SrPt2Ga5 (space group No. 71); DFT (r2SCAN); Sr 4d partial density of states at the Fermi level per eV per Sr atom 0.19; Pt 5d partial density of states at the Fermi level per eV per Pt atom 0.18; Ga 4s partial density of states at the Fermi level per eV per Ga atom 0.042; Ga 4p partial density of states at the Fermi level per eV per Ga atom 0.23
Ti4VFe (space group No. 12); DFT (r2SCAN); bulk elastic modulus 114 GPa
MnGeF6 (space group No. 225); r2SCAN+U; average electron effective mass 0.56 m₀
TlCrHfSe4 (space group No. 10); r2SCAN+rVV10; calculated smallest direct band-gap energy Eg,dir 0.84 eV; calculated band gap with SOC 0.70 eV